First-principles data

With vdW-DF3-opt2, we obtain for CaZn2As2 (P4/nmm) (remark: doubtful) a density of states within about 0.2 eV of the Fermi level of 0.264 states/eV per atom.
With DFT-r2SCAN, we obtain for ordered IrI2.5Br0.5 (Cm) (remark: doubtful: it includes the strain energy of another functional's geometry) an energy of formation of -0.41 eV/atom.